DFT results

Task: estimate the DFT-HSE06 result for BeAg2SiSe4 (I-4).
Answer: computed widest gap near the Fermi level 2.463 eV and computed gap between filled and empty levels 2.463 eV